First-principles data

[GGA-PBEsol] Cd2SSe [#156], P3m1 order with 33% unlike pairs: calculated bandgap = 0.63 eV